According to perturbation theory for the dielectric response (r2SCAN), Ba3In2P4 (#15) has a high-frequency relative permittivity used in polaron modelling of 8.49.